monoclinic tungsten(VI) oxide [P2$_1$/c, No. 14], N incorporated on the O sublattice, 4e Wyckoff site, 2 W neighbours, mean distance 1.97 Å by r2SCAN => distance from the N atom to its nearest neighbour, O (charge +5) 1.24 Å, displacement of the N atom from the lattice site (charge +5) 1.72 Å, distance from the N atom to its nearest neighbour, O (charge +4) 1.32 Å, displacement of the N atom from the lattice site (charge +4) 1.66 Å, distance from the N atom to its nearest neighbour, W (charge -1) 1.73 Å, displacement of the N atom from the lattice site (charge -1) 0.07 Å